Task: estimate the r2SCAN+rVV10 result for YTl2NaCl6 (space group #87).
Answer: formation energy -2.0 eV/atom

Q: What does r2SCAN+rVV10 give for NaYMgCl6 (space group R3)?
A: The formation energy is -2.4 eV/atom.

Q: What does r2SCAN+rVV10 give for TaAgTl2Te4 (space group #121)?
A: The formation energy is -0.3 eV/atom.

Task: estimate the r²SCAN result for Sn2Pt2Ac (space group #12) (spin-unpolarized).
Answer: formation energy -1.0 eV/atom

Task: estimate the r²SCAN result for half-Heusler IrZrSb (spin-unpolarized).
Answer: formation energy -1.1 eV/atom

Task: estimate the r2SCAN+rVV10 result for CoRhO2(OH)2 (space group Cm).
Answer: formation energy -1.1 eV/atom

Task: estimate the r2SCAN+rVV10 result for ScLiTe2 (space group #164).
Answer: formation energy -1.4 eV/atom

Q: What does r²SCAN give for Al9Nb3Ti4 (space group #123)?
A: The formation energy is -0.4 eV/atom.

Q: What does GGA-PBE give for LaYIr2 (space group Pmmn)?
A: The formation energy is -0.7 eV/atom.

Task: estimate the r²SCAN result for AcRh3B2 (space group P6/mmm).
Answer: formation energy -0.6 eV/atom

Q: What does r²SCAN give for ThCeAsTe2 (space group #63)?
A: The formation energy is -1.5 eV/atom.

Task: estimate the GGA-PBE result for L21 AlZrCu2.
Answer: formation energy -0.4 eV/atom

Q: What does HSE06+D3 give for HgAl2Te4 (space group I-42m)?
A: The formation energy is -0.4 eV/atom.

Q: What does r2SCAN+D4 give for SiS2O8 (space group #147)?
A: The formation energy is -1.7 eV/atom.

Q: What does r2SCAN+rVV10 give for CrCa3N3H (space group #176)?
A: The formation energy is -1.1 eV/atom.

Q: What does r²SCAN give for WIr2 (space group Cmcm)?
A: The formation energy is -0.3 eV/atom.